compound & space group & functional & calculated energy band gap [eV] \\
\hline
monoclinic BiCrI$_6$ & C2 & r2SCAN+U+rVV10 & 1.14 \\
BaPd3Ge2 & P6/mmm & HSE06 hybrid DFT & 0.00 \\
monoclinic Zn$_2$ScAsO$_6$ & C2/c & r2SCAN meta-GGA & 2.97 \\
rhombohedral KNi(CO$_3$)$_2$ & R-3 & HSE06 hybrid DFT & 0.00 \\
NaVP2S6 & Fdd2 & HSE06 hybrid DFT & 2.33 \\
cubic Na$_6$FeBr$_2$Cl$_6$ & Fm-3m & HSE06 hybrid DFT & 3.96 \\
orthorhombic K$_2$PuCl$_5$ & Pnma & HSE06 hybrid DFT & 3.43 \\
orthorhombic Rb$_2$CmNb$_2$O$_7$ & Cmcm & HSE06 hybrid DFT & 0.44 \\
Tl3AmS3 & P21/m & HSE06 hybrid DFT & 1.35 \\
triclinic PuSe$_2$Cl$_4$ & P-1 & HSE06 hybrid DFT & 0.00 \\
Ba3CaRu2O9 & P63/mmc & HSE06 hybrid DFT & 2.74 \\
tetragonal Sc$_3$Zn$_5$ & I4/mmm & r2SCAN meta-GGA & 0.00 \\